DFT results

Task: estimate the rev-vdW-DF2 result for the reaction Sc(acac)2* → Sc(CH3C(O)CHC(CH2)O)(acac)* + H* on Al/Sc-terminated Al3Sc(111) (acac: acetylacetonate).
Answer: C-H distance in the transition state (breaking bond) 1.52 Å, magnitude of the transition state's imaginary frequency (rigid slab) 917 cm-1, net Bader charge on the adsorbate in the transition state -2.00 e and zero-point correction to the forward barrier -0.13 eV

Q: What does rev-vdW-DF2 give for the reaction Ru(C6H6)(chd)* + O* → Ru(cyclo[CH2CHCHCHCHCH])(C6H6)* + OH* on Ru(10-15) (chd: 1,3-cyclohexadiene)?
A: The C-H distance in the transition state (breaking bond) is 1.50 Å, the H-O distance in the transition state (forming bond) is 1.13 Å, the magnitude of the transition state's imaginary frequency (rigid slab) is 1066 cm-1, the net Bader charge on the adsorbate in the transition state is -0.91 e and the zero-point correction to the forward barrier is -0.09 eV.

Task: estimate the rev-vdW-DF2 result for the reaction CH3* → CH2* + H* on W(110).
Answer: C-H distance in the transition state (breaking bond) 1.69 Å, magnitude of the transition state's imaginary frequency (rigid slab) 844 cm-1, net Bader charge on the adsorbate in the transition state -0.81 e and zero-point correction to the forward barrier -0.15 eV

Q: What does rev-vdW-DF2 give for CH2CHOH(ads) → CH2COH(ads) + H(ads) on the Ni(111) surface?
A: The C-H distance in the transition state (breaking bond) is 1.57 Å, the magnitude of the transition state's imaginary frequency (rigid slab) is 819 cm-1, the net Bader charge on the adsorbate in the transition state is -0.28 e and the zero-point correction to the forward barrier is -0.14 eV.

Q: What does rev-vdW-DF2 give for the decomposition of chemisorbed or physisorbed CH2NH2 to surface-bound CHNH2 and H on Al/Ni-terminated NiAl(110)?
A: The C-H distance in the transition state (breaking bond) is 1.76 Å, the magnitude of the transition state's imaginary frequency (rigid slab) is 762 cm-1, the net Bader charge on the adsorbate in the transition state is -1.03 e and the zero-point correction to the forward barrier is -0.14 eV.

Task: estimate the rev-vdW-DF2 result for CHNH(a) → CNH(a) + H(a) on the Si-terminated (10-12) face of NbSi2.
Answer: C-H distance in the transition state (breaking bond) 1.51 Å, magnitude of the transition state's imaginary frequency (rigid slab) 992 cm-1, net Bader charge on the adsorbate in the transition state -1.83 e and zero-point correction to the forward barrier -0.16 eV

Q: What does rev-vdW-DF2 give for the reaction Ir(cod)(Cp)* + O* → Ir(cyclo[CCH2CH2CHCHCH2CH2CH])(Cp)* + OH* on Ir(111) (cod: 1,5-cyclooctadiene) (remark: a lower path, on which other bonds change too, may exist)?
A: The C-H distance in the transition state (breaking bond) is 1.49 Å, the H-O distance in the transition state (forming bond) is 1.38 Å, the magnitude of the transition state's imaginary frequency (rigid slab) is 1303 cm-1, the net Bader charge on the adsorbate in the transition state is -0.31 e and the zero-point correction to the forward barrier is -0.11 eV.

Task: estimate the rev-vdW-DF2 result for the reaction cyclo[C(CH2CH3)CH2CH2CHCH]* → EtCpH* + H* on Co(0001) (EtCpH: 1-ethylcyclopentadiene).
Answer: C-H distance in the transition state (breaking bond) 1.48 Å, magnitude of the transition state's imaginary frequency (rigid slab) 666 cm-1, net Bader charge on the adsorbate in the transition state -0.52 e and zero-point correction to the forward barrier -0.14 eV

Q: What does rev-vdW-DF2 give for the surface reaction CH3C(CH2)CH2(ads) → tmm(ads) + H(ads) on Mo(111) (tmm: trimethylenemethane)?
A: The C-H distance in the transition state (breaking bond) is 1.51 Å, the magnitude of the transition state's imaginary frequency (rigid slab) is 899 cm-1, the net Bader charge on the adsorbate in the transition state is -0.92 e and the zero-point correction to the forward barrier is -0.14 eV.

Q: What does rev-vdW-DF2 give for the reaction RhCp(CO)2* → Rh(cyclo[CCHCHCHCH])(CO)2* + H* on Rh(111) precovered with 1.9 (Cp) per nm² (1.57 nm² surface supercell)?
A: The C-H distance in the transition state (breaking bond) is 1.54 Å, the magnitude of the transition state's imaginary frequency (rigid slab) is 770 cm-1, the net Bader charge on the adsorbate in the transition state is -0.54 e and the zero-point correction to the forward barrier is -0.17 eV.

Q: What does rev-vdW-DF2 give for the reaction CH3CCHCCH3* → CH3CCHCCH2* + H* on Al/Ir-terminated IrAl(110)?
A: The C-H distance in the transition state (breaking bond) is 1.54 Å, the magnitude of the transition state's imaginary frequency (rigid slab) is 1205 cm-1, the net Bader charge on the adsorbate in the transition state is -0.70 e and the zero-point correction to the forward barrier is -0.18 eV.

Task: estimate the rev-vdW-DF2 result for the reaction Ti(CH3CH(CH3)O)4* → Ti(CH3CH(CH3)O)3(CH3C(CH3)O)* + H* on Al-terminated Al3Ti(110) precovered with 5.9 CH3 per nm² (1.87 nm² surface supercell) (remark: the barrier may be too low, as DFT didn't follow the whole path).
Answer: C-H distance in the transition state (breaking bond) 1.93 Å, magnitude of the transition state's imaginary frequency (rigid slab) 420 cm-1 and zero-point correction to the forward barrier -0.08 eV

Q: What does rev-vdW-DF2 give for CH3CH(ads) → CH2CH(ads) + H(ads) on the Pt(111) surface?
A: The C-H distance in the transition state (breaking bond) is 1.54 Å, the magnitude of the transition state's imaginary frequency (rigid slab) is 761 cm-1, the net Bader charge on the adsorbate in the transition state is 0.11 e and the zero-point correction to the forward barrier is -0.13 eV.

Task: estimate the rev-vdW-DF2 result for the reaction CH2NCH2* → CH2NCH* + H* on Mo/N-terminated β-Mo2N(001) (remark: the program warned about an electronic state).
Answer: C-H distance in the transition state (breaking bond) 1.70 Å, magnitude of the transition state's imaginary frequency (rigid slab) 732 cm-1, net Bader charge on the adsorbate in the transition state -1.14 e and zero-point correction to the forward barrier -0.12 eV

Task: estimate the rev-vdW-DF2 result for Cu(111): cyclo[CH2CH2CHCHCH2CHCHCH]* → cyclo[CH2CHCHCH2CHCHCHCH]* + H*.
Answer: C-H distance in the transition state (breaking bond) 1.59 Å, magnitude of the transition state's imaginary frequency (rigid slab) 932 cm-1, net Bader charge on the adsorbate in the transition state -0.33 e and zero-point correction to the forward barrier -0.19 eV

Task: estimate the rev-vdW-DF2 result for CH3O* → HCHO* + H* on the Mo/Si-terminated (110) surface of tetragonal MoSi2.
Answer: C-H distance in the transition state (breaking bond) 1.66 Å, magnitude of the transition state's imaginary frequency (rigid slab) 670 cm-1, net Bader charge on the adsorbate in the transition state -1.23 e and zero-point correction to the forward barrier -0.14 eV

Task: estimate the rev-vdW-DF2 result for scission of HCN* into CN* and H* on the (011) face of PtSi terminated by Si (axes b < a < c) (remark: the saddle is mainly another motion than the bond's breaking).
Answer: C-H distance in the transition state (breaking bond) 1.10 Å, magnitude of the transition state's imaginary frequency (rigid slab) 170 cm-1, net Bader charge on the adsorbate in the transition state -0.36 e and zero-point correction to the forward barrier -0.09 eV

Task: estimate the rev-vdW-DF2 result for the reaction C2H2* → CHC* + H* on Al/Rh-terminated RhAl(110).
Answer: C-H distance in the transition state (breaking bond) 1.58 Å, magnitude of the transition state's imaginary frequency (rigid slab) 865 cm-1, net Bader charge on the adsorbate in the transition state -0.70 e and zero-point correction to the forward barrier -0.19 eV

Q: What does rev-vdW-DF2 give for the CH2CH* → C2H2* + H* step on the Al-terminated γ-TiAl(110) slab?
A: The C-H distance in the transition state (breaking bond) is 1.63 Å, the magnitude of the transition state's imaginary frequency (rigid slab) is 836 cm-1, the net Bader charge on the adsorbate in the transition state is -2.61 e and the zero-point correction to the forward barrier is -0.15 eV.

Q: What does rev-vdW-DF2 give for the splitting of surface-bound CH3NH into surface-bound CH2NH and one hydrogen adatom on the silicon/titanium-terminated (131) face of C54 TiSi2 (a-axis shortest, c-axis longest) (remark: the barrier may be too low, as DFT didn't follow the whole path)?
A: The C-H distance in the transition state (breaking bond) is 1.82 Å, the magnitude of the transition state's imaginary frequency (rigid slab) is 186 cm-1, the net Bader charge on the adsorbate in the transition state is -1.00 e and the zero-point correction to the forward barrier is -0.18 eV.

Q: What does rev-vdW-DF2 give for the reaction CH3NH* → CH2NH* + H* on Si-terminated IrSi(011) (axes b < a < c)?
A: The C-H distance in the transition state (breaking bond) is 1.73 Å, the magnitude of the transition state's imaginary frequency (rigid slab) is 545 cm-1, the net Bader charge on the adsorbate in the transition state is -0.76 e and the zero-point correction to the forward barrier is -0.12 eV.

Q: What does rev-vdW-DF2 give for the reaction cyclo[C(CH2CH3)CH2CH2CHCH]* → EtCpH* + H* on Ni/Si-terminated NiSi(111) (EtCpH: 1-ethylcyclopentadiene)?
A: The C-H distance in the transition state (breaking bond) is 1.79 Å, the magnitude of the transition state's imaginary frequency (rigid slab) is 824 cm-1, the net Bader charge on the adsorbate in the transition state is -1.88 e and the zero-point correction to the forward barrier is -0.17 eV.

Q: What does rev-vdW-DF2 give for the reaction Ti(Cp)* → Ti(cyclo[CCHCHCHCH])* + H* on Si-terminated TiSi(210) (axes b < c < a) (remark: the barrier may be too low, as DFT didn't follow the whole path)?
A: The C-H distance in the transition state (breaking bond) is 1.68 Å, the magnitude of the transition state's imaginary frequency (rigid slab) is 569 cm-1, the net Bader charge on the adsorbate in the transition state is -0.04 e and the zero-point correction to the forward barrier is -0.16 eV.

Q: What does rev-vdW-DF2 give for the reaction CH3CCH2* → CH2CCH2* + H* on Si-terminated tetragonal WSi2(112)?
A: The C-H distance in the transition state (breaking bond) is 1.61 Å, the magnitude of the transition state's imaginary frequency (rigid slab) is 1060 cm-1, the net Bader charge on the adsorbate in the transition state is -1.72 e and the zero-point correction to the forward barrier is -0.16 eV.